Simulation summary

We ran HSE on tetragonal Al2InP2Sb [I-4m2] and found that its calculated bandgap energy is 1.64 eV.

We ran LDA on tetragonal ZnSc2Hf3 [P4/mmm] and found that its electronic DOS in a window of about ±0.2 eV centered on the Fermi energy is 1.035 states/eV per atom.

We ran r²SCAN+rVV10 on cubic In4PdNi3 [Im-3m] and found that its ΔH_f is -0.23 eV atom⁻¹.

When cubic Ga4InCuO8 [F-43m] is calculated with HSE (remark: doubtful: it includes the strain energy of another functional's geometry), the ΔH_f is -1.71 eV atom⁻¹.

We ran HSE on trigonal Nb3VC2N2 [P3m1] and found that its ΔH_f is -0.72 eV atom⁻¹.

When orthorhombic ZnIrLaCa [Amm2] is calculated with BLYP, the calculated bandgap energy is 0.00 eV.

When hexagonal Ti3C2Al [P63/mmc] is calculated with GGA-PBEsol, the ρ_ph(300 K) in the ab plane is 11.80 μΩ cm, the c-axis electron-phonon resistivity at 300 K is 61.74 μΩ cm, the λ_ep is 0.186 and the 300 K electron mean free path is 12.16 nm. In the lab, it shows a resistivity of 39 μΩ cm (polycrystal, 95.3% dense, pressureless sintered) and a resistivity of 99 μΩ cm (ceramic, along c).

When orthorhombic Sn2Se3S [Fmm2] is calculated with GGA-PBEsol, the mean atomic volume is 24.0 Å³ per atom.